Calculated properties

substrate-free HfO2 film 2 cation layers thick, cut parallel to the (101) plane of the tetragonal P42/nmc crystal, clean slab, indexed to a 3.6 × 3.6 × 5.2 Å bulk cell by r²SCAN+rVV10 (remark: not checked against measurements) → surface energy per unit area (mean of both faces) 1.5 J/m², total energy relative to the bulk m-phase (P21/c) 1158.7 meV per cation, bulk energy difference ΔE, parent phase minus monoclinic (P21/c) phase 127.8 meV per cation, abs. face-to-face vacuum-level offset 0.00 eV
substrate-free Hf0.5Zr0.5O2 film 5 cation layers thick, cut parallel to the (100) plane of the tetragonal P42/nmc crystal, indices in the a, b, c = 3.6, 3.6, 5.2 Å setting, Hf/Zr alternating plane by plane, adsorbate-free by r²SCAN on r²SCAN+rVV10 geometries (remark: not checked against measurements) → surface energy per unit area (mean of both faces) 1.7 J/m², total energy relative to the bulk m-phase (P21/c) 880.9 meV per cation, bulk energy difference ΔE, parent phase minus monoclinic (P21/c) phase 113.7 meV per cation, abs. face-to-face vacuum-level offset 0.00 eV
polar o-phase (Pca21) ZrO2 (111) film with 5 layers of metal ions and vacuum on both sides, polar axis along c, 3 H2O adsorbed on each surface and 1 H⁺ transferred from the positive to the negative surface per 46 Å² cell by r²SCAN on r²SCAN+rVV10 geometries (remark: not checked against measurements) → surface energy per unit area (mean of both faces, relative to the crystal and free H2O at 0 K) 0.0 J/m², formation energy relative to monoclinic P21/c bulk and gas-phase H2O at 0 K 39.4 meV per cation, bulk energy difference ΔE, parent phase minus monoclinic (P21/c) phase 50.0 meV per cation, H2O adsorption energy per cell relative to the bare film (negative = favorable) -7.914 eV